With TASK, we obtain for interstitial O near SiO$_{2}$ on Si-strained Si$_{0.5}$Ge$_{0.5}$(001) (3.7 Å deep in a-SiO$_{2}$ from interface 2, 1 O + 1 Si bonded in charge state 0, 2 Si bonded in charge state -2) (remark: one site in one model; shallow levels aren't counted; its depth differs with its charge) a stable charge state q for E$_{F}$ anywhere in the Si$_{0.5}$Ge$_{0.5}$ band gap of -2 e.